Computed values

At the HISS level, S on Si's site with added H near the interface of SiO2 on Si0.75Ge0.25(001) strained to Si (3.9 Å from interface 1 on the Si0.75Ge0.25 side) (remark: one site in one model; the same calculation in HSE06 missed its lab check) shows a +1/0 CTL relative to the Si0.75Ge0.25 VBM of 1.00 eV.
According to HISS, a Ge vacancy near the interface of HfO2/SiO2 on Si0.75Ge0.25(001) strained to Si (3.1 Å into the Si0.75Ge0.25 from interface 4, the lower (001) face of Si0.75Ge0.25 against SiO2, at a site bonded to 2 Ge + 2 Si) (remark: one site in one model; not converged with the cell's size; the same calculation in HSE06 missed its lab check) has a +1/0 CTL relative to the Si0.75Ge0.25 VBM of 0.33 eV, a 0/-1 CTL relative to the Si0.75Ge0.25 VBM of 0.51 eV and a -1/-2 CTL relative to the Si0.75Ge0.25 VBM of 1.02 eV.